{"compound": "cubic ordered SrTe0.75S0.25", "space_group": "Pm-3m", "method": "vdW-DF3-opt1", "average electron effective mass [m_e]": 0.35}
{"compound": "monoclinic As3Ca2Ge2P", "space_group": "C2", "method": "AK13", "remark": "doubtful", "average electron effective mass [m_e]": 0.61}
{"compound": "rhombohedral Bi3S6Sc", "space_group": "R-3", "method": "r2SCAN meta-GGA", "average electron effective mass [m_e]": 0.57}
{"compound": "tetragonal ordered Ga0.2Al0.8As", "space_group": "I-4m2", "method": "DFT (PBEsol)", "remark": "doubtful", "average electron effective mass [m_e]": 0.32}
{"compound": "monoclinic AuCuRb2Te2", "space_group": "C2/m", "method": "r2SCAN meta-GGA", "average electron effective mass [m_e]": 0.34}
{"compound": "HfTeF2", "space_group": "R3m", "method": "rev-vdW-DF2", "remark": "doubtful", "average electron effective mass [m_e]": 1.63}
{"compound": "trigonal LaLiSTe", "space_group": "P3m1", "method": "r2SCAN meta-GGA", "remark": "doubtful: two programs disagree under PBEsol", "average electron effective mass [m_e]": 1.04}
{"compound": "LiFeF6", "space_group": "R-3", "method": "r2SCAN meta-GGA", "remark": "doubtful", "average electron effective mass [m_e]": 4.95}
{"compound": "CsKSe", "space_group": "P4/nmm", "method": "MVS", "average electron effective mass [m_e]": 0.32}
{"compound": "rhombohedral BaLaNO", "space_group": "R3m", "method": "r2SCAN meta-GGA", "average electron effective mass [m_e]": 0.67}
{"compound": "monoclinic BiNa2S4Sc", "space_group": "P2/m", "method": "DFT (PBEsol)", "remark": "doubtful", "average electron effective mass [m_e]": 0.86}
{"compound": "Na2MgZrS4", "space_group": "P2/m", "method": "r2SCAN meta-GGA", "average electron effective mass [m_e]": 0.59}
{"compound": "rhombohedral Cd2Pb2S3Se", "space_group": "R-3m", "method": "r2SCAN meta-GGA", "average electron effective mass [m_e]": 0.21}
{"compound": "BaYAgS3", "space_group": "Cmcm", "method": "DFT-LDA", "average electron effective mass [m_e]": 0.72}
{"compound": "Ba3MgO4", "space_group": "P63/mmc", "method": "DFT (PBEsol)", "average electron effective mass [m_e]": 0.25}
{"compound": "cubic AuBaCaP", "space_group": "F-43m", "method": "DFT (PBEsol)", "average electron effective mass [m_e]": 0.13}
{"compound": "rhombohedral AtO6RbSr2", "space_group": "R-3", "method": "HSE06 hybrid DFT", "average electron effective mass [m_e]": 0.66}
{"compound": "triclinic AlInLi2S3Se", "space_group": "P1", "method": "DFT (PBEsol)", "average electron effective mass [m_e]": 0.32}
{"compound": "cubic AlCLi", "space_group": "F-43m", "method": "DFT-LDA", "average electron effective mass [m_e]": 0.27}
{"compound": "Na2PbCl6", "space_group": "P-3m1", "method": "optB86b-vdW", "remark": "doubtful: it relaxed to a cell whose proportions differ from the given one's by over 8%", "average electron effective mass [m_e]": 0.44}
{"compound": "rhombohedral ordered Ga0.2Al0.8N", "space_group": "R3m", "method": "r2SCAN meta-GGA", "average electron effective mass [m_e]": 0.38}
{"compound": "NaAg3SiSe4", "space_group": "P-43m", "method": "MS1", "remark": "doubtful", "average electron effective mass [m_e]": 0.48}
{"compound": "monoclinic AlBr4Cl2Lu", "space_group": "C2", "method": "DFT-LDA", "average electron effective mass [m_e]": 0.63}
{"compound": "triclinic Al2As2Ga2PSb", "space_group": "P1", "method": "r2SCAN meta-GGA", "average electron effective mass [m_e]": 0.17}